Simulation summary

crystal & space group & system & theory & remark & result \\
\hline
am-In2O3 & - & O atom (bonded to 3 In at 2.06 to 2.16 Å), defect-free, quenched sample 3 & LAK on r²SCAN geometries & such values missed their lab check; a learned potential made the glass & ¹⁷O quadrupole coupling constant (C_Q) -4.78 MHz \\
oxygen vacancy with incorporated sulfur near the interface between amorphous Al2O3 and the amorphous InGaZnO4 beneath it & - & 0.6 Å into the amorphous Al2O3 from interface 1 & HSE06 & one site in one model; includes a wider rearrangement of the stack; this method missed its lab check & (+2/0) charge transition level above the a-InGaZnO4 VBM 2.09 eV \\
polar orthorhombic (Pca21) HfO2 with Ti on 6.25% of the cation sites & - & (111) film at +3% biaxial strain, one quasi-random Hf30Ti2O64 cell, single domain, axis 1 the long one and 3 along the polarization as counted from fluorite & r²SCAN+rVV10 & not checked against measurements; linear only in small strains & C11 78 GPa; C22 317 GPa; C33 338 GPa; C23 65 GPa; C13 -27 GPa; C12 -14 GPa \\
gas-phase reaction Si3H8 → SiH(SiH3)2 + H & - & - & PBE0-D3(BJ) & - & BDE_298 343.6 kJ mol⁻¹; reaction entropy at 298 K and 1 bar 124 J/(mol K) \\
wurtzite AlN doped with 33.3% Sc on the cation sites, with the dopants aligned in continuous columns along the c axis & - & stress-free, Al32Sc16N48 cell & r²SCAN+rVV10 & this method missed its lab check & basal-plane high-frequency permittivity ε∞,11, 3 ∥ c 4.99; extraordinary component of the high-frequency dielectric tensor, E ∥ c 5.17 \\
Ta3Be2 & P4/mbm & (110) top surface, current in that plane and perpendicular to [001], single crystal with fully diffuse surfaces & r²SCAN + a Boltzmann size-effect model & not checked against measurements; its bulk resistivity comes from a calculation that missed its lab check; the phonons aren't converged & resistivity of a 5 nm wide square wire at 295 K 58.0 μΩ·cm; resistivity of a 10 nm wide square wire at 295 K 47.8 μΩ·cm; resistivity of a 20 nm wide square wire at 295 K 42.9 μΩ·cm \\
SiH3N(CH3)2(ads) on HfSi(210) (Si-term., b < c < a) & - & - & optB88-vdW//rev-vdW-DF2 & the same calculation in rev-vdW-DF2 missed its lab check & Ead (negative = bound) -1.76 eV; formation energy with CH4(g), NH3(g), SiH4(g) and H2(g) as reference species -0.19 eV \\
antipolar orthorhombic (Pbca) ZrO2 with Mo on 6.25% of the cation sites and compensating vacancies on 3.12% of the cation sites & - & stress-free, one quasi-random Zr29Mo2O64 cell & HSE06 on r²SCAN+rVV10 geometries & not checked against measurements & shift of the highest occupied level from its position in the polar Pca2_1 phase, using anion alignment -0.19 eV; E_CBM − E_CBM(polar Pca21 phase), aligned at the anions -0.05 eV \\
bcc molybdenum & - & Pt substitutional (Pt_Mo) & PBEsol & this method missed its lab check & diagonal component of the isotropic elastic dipole tensor, P11 = P22 = P33 (positive for lattice expansion) -0.5 eV \\
slab model of the tetragonal Hf0.5Zr0.5O2 (001) surface (P42/nmc, free-standing, 6 cation layers) & - & indexed on a 3.6 × 3.6 × 5.2 Å cell, Hf and Zr in alternate planes, 1×2 cell, bare & one-shot HSE06 on r²SCAN+rVV10 orbitals and geometries & not checked against measurements & polymorph energy of the bulk from which the slab was cut, measured from the monoclinic (P21/c) bulk 125.5 meV per cation \\
monoclinic hafnium(IV) oxide & P21/c & Hf-site Au (Au_Hf), charge +2, spin 1/2, about C1 symmetry, nucleus: O with 3 Hf at 2.15 to 2.20 Å, with the most spin & HSE06 & - & smallest-magnitude principal value of the ¹⁷O hyperfine tensor 70.6 MHz; intermediate-magnitude principal value of the ¹⁷O hyperfine tensor 71.2 MHz; principal component of A(¹⁷O) with the largest absolute value -289 MHz; core-polarization contribution to the ¹⁷O isotropic hyperfine coupling constant 103 MHz \\
Si dangling bond (backed by two N and one O) with As in place of the Si near the interface of SiO2 on Si3N4 & - & 0.7 Å into the amorphous Si3N4 from interface 2 & r2SCAN & one site in one model; the same calculation in HSE06 missed its lab check & (0/-1) charge transition level above the a-Si3N4 VBM 1.82 eV \\
the reaction Ir(cod)(Cp)* + O* → Ir(cod)* + cyclo[CH(O)CHCHCHCH]* on Ir(211) & - & cod: 1,5-cyclooctadiene & harmonic transition-state theory on r²SCAN+rVV10//rev-vdW-DF2 & the same calculation in rev-vdW-DF2 missed its lab check on barriers; the path may rise further; a much lower path may exist; only an estimate, as no saddle converged & log₁₀(k1/s⁻¹), forward step, per site with θ = 1 for each adsorbed reactant, T = 200 °C -5.1; log₁₀(k1/s⁻¹), forward step, per site with θ = 1 for each adsorbed reactant, T = 300 °C -2.1; log₁₀(k1/s⁻¹), forward step, per site with θ = 1 for each adsorbed reactant, T = 400 °C 0.1; lg(k_rev/s⁻¹) at 300 °C, site-normalised, unit coverages -28.5 \\
H2O⁺ formation by elimination of neutral InH2 from gas-phase InH2(OH2)⁺ & - & - & ωB97M-V//ωB97X-D3(BJ) & not checked against measurements & dissociation energy D_0 7.08 eV \\
otherwise H-passivated Si(001)-(2×1) surface with the first atom dimerized with a single C atom & - & reaction Cl* + H* → HCl(g) (recombinative desorption) at neighbouring atoms of two dimers in one row (Si-Cl and Si-H), 2.36 nm² cell & HSE06-D3(BJ)//r²SCAN+rVV10 with a CCSD(T) cluster correction & r2SCAN+rVV10 missed its lab check on barriers; a state with two lone dangling bonds may have a lower, spin-polarized form; the saddle may be that of another motion & energy barrier 3.29 eV; Ea,rev (from adsorbed products) 0.07 eV \\
decomposition of CH3NH* to CH2NH* and H* on the Sc/Si-terminated (010) surface of ScSi indexed with c < a < b & - & - & optB88-vdW//rev-vdW-DF2 & the same calculation in rev-vdW-DF2 missed its lab check & barrier height from the adsorbed reactant to the transition state 1.27 eV \\
a-Al2O3 (7.2 OH/nm²) & - & HfCl4 adsorbed on a full inhibitor layer of aniline (bound by aniline + OH* → C6H6N* + H2O; 4.5 per nm²), less one molecule per cell,, 1.11 nm² cell, gas at 10 Pa & transition-state theory on optB88-vdW//r²SCAN+rVV10 & not checked against measurements; one patch of a glass that a learned potential made; the slab has a lower form; with estimated vibrations & log10 of the equilibrium fractional coverage by the intact molecule at 250 °C, ignoring reactions -0.7 \\
amorphous InGaZnO4 of low density (5.53 g/cm³) & - & Ga atom (with a share of the trapped electrons; neighbours O at 1.87, 1.88 and 1.92 Å; nearest metal Ga at 2.40 Å; 4.55 Å from the defect) at an O vacancy holding one H (charge -1; as H on metal; the missing O was bonded to 1 In and 2 Ga; nearest metals Ga at 1.6 Å, In at 2.1 Å, Ga at 2.5 Å, Zn at 3.4 Å and In at 3.5 Å) & LAK on r²SCAN geometries & such values missed their lab check; a learned potential made the glass; metals trap two of the electrons, and in HSE06 such forms are almost never as stable as charge +1; includes a lasting rearrangement of the glass & NQCC C_Q for Ga-71 -24.8 MHz; asymmetry ηQ of the quadrupole coupling tensor 0.58 \\
surface reaction CHNH_ads → HCN_ads + H_ads on CoSi2(110), Co/Si termination & - & - & optB88-vdW//rev-vdW-DF2 & not checked against measurements & reaction energy for separately adsorbed reactants and products 0.67 eV \\
reaction HF + Si(NH2)3(NHSi(NH2)3) → SiF(NH2)3 + Si(NH2)4 in aqueous solution & - & undissociated molecules at 1 mol/L in pure water, no explicit solvent & r²SCAN-D4/SMD//B3LYP-D4 & checked against only a few measurements; the continuum hydrates HF too weakly & reaction Gibbs energy ΔrG at 25 °C -93.2 kJ mol⁻¹ \\
bulk Ge (Fd-3m) containing In_Ge defects at a site fraction of 0.463% (2.0×10²⁰ cm⁻³) & - & periodic array of neutral dopants, at the undoped r2SCAN lattice, no spin-orbit coupling, conduction band edge taken at L & LAK on r²SCAN geometries & not checked against measurements & rms hole–defect scattering matrix element of the dopant multiplied by supercell volume Ω, for q = 0.37 Å⁻¹ at 0.16 eV from the valence band maximum 130 eV Å³ \\
CH3N(CH3)CHO/Cu(111) & - & - & detailed balance with unit sticking on r²SCAN+rVV10//rev-vdW-DF2 & the same calculation in rev-vdW-DF2 missed its lab check on binding energies & log10 k_des (s⁻¹) at 200 °C 7.9; log10 k_des (s⁻¹) at 300 °C 9.3; log10 k_des (s⁻¹) at 400 °C 10.3 \\
H interstitial in an amorphous In-Ga mixed oxide (In:Ga = 2:1 by moles of metal) & - & - & HSE06 (relaxed in HSE06) + transition-state theory with r²SCAN prefactors & a learned potential made the glass; the activation energy is too high, to judge by measurements & σEa of the defect diffusion coefficient over samples, charge +1, 100 to 400 °C 0.12 eV \\
H interstitial in an amorphous In-Zn mixed oxide (In:Zn = 1:1 by moles of metal) & - & charge +1, as a hydroxyl whose O is bonded to In at 2.19 Å, In at 2.27 Å, In at 2.29 Å, with the next O 1.81 Å from H & r2SCAN & a learned potential made the glass; this method's wavenumbers just missed their lab check & harmonic O-H stretching frequency 3303 cm^-1; O-H bond length 0.987 Å; Bader charge on H 0.62 e \\
gaseous MnCl(CO)5 & - & name: pentacarbonylchloromanganese & r²SCAN-D4//ωB97X-D3(BJ) & not checked against measurements; the double hybrid and the other functionals disagree; a ground state's spin is unsure & AIE 8.82 eV \\
borophosphosilicate glass (BPSG) with 3 B and 2 P atoms per 14 Si atoms (Si28B6P4O75 cell) & - & reaction Si-O + H2 → Si-H + H-O of one molecule with one Si-O bond, at one 1.62 Å bond picked as typical, with the attacked Si bonded to 4 O, and the leaving O to 2 Si at an angle of 136° to the bond & r²SCAN+rVV10 & this method missed its lab check on reaction energies; the glass is a bond-switching model & Gibbs free energy of reaction at 25 °C with each gas at 1 bar 1.81 eV; Gibbs free energy of reaction at 400 °C with each gas at 1 bar 2.29 eV; Gibbs free energy of reaction at 900 °C with each gas at 1 bar 2.92 eV \\
Pca2₁ Hf0.5Zr0.5O2 with 6.25% Y on cation sites, compensated by vacancies on 1.56% of O sites & - & (001) film at 0% biaxial strain, one quasi-random Hf15Zr15Y2O63 cell & r²SCAN+rVV10 & - & cell volume divided by the number of cation sites 33.86 Å^3; d_polar, anion average, referenced to fluorite sites 0.271 Å; σin-plane, mean (+ tensile, − compressive) 0.0 GPa \\
gas-phase dissociation AlMe2(NMe3)⁺ → AlMe2 + NMe3⁺ & - & - & ωB97M-V//ωB97X-D3(BJ) & not checked against measurements & dissociation energy D_0 4.21 eV \\
Ta((CH3)3CN)(N(CH3)2)3 adsorbed on Al-terminated Al3Ta(110) precovered with 15.1 H per nm² & - & 1.86 nm² cell & r²SCAN+rVV10//rev-vdW-DF2 & the same calculation in rev-vdW-DF2 missed its lab check on clean surfaces & Ead (negative = bound) -1.22 eV \\
gaseous BH3(CO) & - & name: carbonyltrihydridoboron & ωB97X-D3(BJ) & - & q_Hirshfeld(B) -0.08 e; charge on each hydrogen atom by Hirshfeld partitioning -0.04 e; Hirshfeld fragment charge of CO 0.20 e \\
W (wolfram) & Im-3m & free-standing wire, 0.6 nm across and running along [110],, 8 atoms per repeat, 300 K, current along the wire & r2SCAN & not checked against measurements; magnetic here, unlike the bulk, perhaps spuriously & conductance in the ballistic limit 3.22 G₀; ballistic conductance normalised to cross-sectional area 0.876 ×10¹⁵ S/m²; ballistic G/A as a fraction of the bulk value 1.11; conductivity relative to bulk at the same constant relaxation time 0.344; percentage of ballistic conductance carried by majority-spin electrons 63 % \\
quartz (silicon(IV) oxide) & P3221 & Si-site Pd (Pd_Si), net spin 0 μB at charge -2 and 1 μB at charge -3 & HSE06 & a lower electronic state was found; an unsure charge correction; one vibration describes it poorly; a lower state was found; such values missed their lab check & SHR in charge state -2, from the geometry of charge state -3 110; energy of the effective phonon mode at charge -2, 1D configuration coordinate for the -2/-3 transition 22 meV; SHR in charge state -3, from the geometry of charge state -2 61; energy of the effective phonon mode at charge -3, 1D configuration coordinate for the -2/-3 transition 22 meV; PL band width W(0 K) for hole capture by the -3 state 0.55 eV \\